With r²SCAN, we obtain for rhombohedral CuNaTe₂Zn [R3m, No. 160] an atomic volume of 25.5 Å³ per atom.